DFT results

Calculations on the Co-Ga compound CoGa3 (P42/mnm) with r²SCAN yield a ρλ figure of merit along the worst transport axis of 36.3 ×10⁻¹⁶ Ω m². Calculations on Ca2BN2 (I4/mmm) with r²SCAN yield a ρλ figure of merit along the worst transport axis of 78.8 ×10⁻¹⁶ Ω m² and a spin polarisation of the current of -47 %. Calculations on scandium silver germanide (Sc3Ag4Ge2) (P-62m) with r²SCAN yield a ρλ figure of merit along the worst transport axis of 26.6 ×10⁻¹⁶ Ω m². With r²SCAN, we obtain for the Ta-Nb compound Ta11Nb5 (Pm) a ρλ figure of merit along the worst transport axis of 5.08 ×10⁻¹⁶ Ω m². Calculations on the Sc-Ni-Pt compound Sc2Ni3Pt3 (Pmmm) with r²SCAN yield a ρλ figure of merit along the worst transport axis of 20.1 ×10⁻¹⁶ Ω m² and a spin polarisation of the current of -7 %. Calculations on YHfRu2 (P4/mmm) with r²SCAN yield a ρλ figure of merit along the worst transport axis of 11.8 ×10⁻¹⁶ Ω m². Calculations on the Ba-Sr-Pd-In compound BaSrPd2In2 (P-3m1) with r²SCAN yield a ρλ figure of merit along the worst transport axis of 37.7 ×10⁻¹⁶ Ω m². Calculations on the La-Rh-Au-Zn compound La2RhAu3Zn4 (P-4m2) with r²SCAN yield a ρλ figure of merit along the worst transport axis of 21.2 ×10⁻¹⁶ Ω m². Calculations on the Sr-Sc-In compound Sr3ScIn12 (P4/mmm) with r²SCAN yield a ρλ figure of merit along the worst transport axis of 16.5 ×10⁻¹⁶ Ω m². Calculations on Pt13In9 (C2/m) with r²SCAN yield a ρλ figure of merit along the worst transport axis of 33.6 ×10⁻¹⁶ Ω m². With r2SCAN+rVV10, we obtain for the Ba-Sr-Pt compound BaSrPt (P3m1) a ρλ figure of merit along the worst transport axis of 44.4 ×10⁻¹⁶ Ω m². With r²SCAN, we obtain for the Sr-Mg-In compound Sr6Mg2In (Fmmm) a ρλ figure of merit along the worst transport axis of 29.2 ×10⁻¹⁶ Ω m² and a spin polarisation of the current of 15 %.